DFT results

With r²SCAN, we obtain for Ir5Ru2Co2 (P-1) a max. atomic-sphere spin moment m_s of 1.77 Bohr magnetons.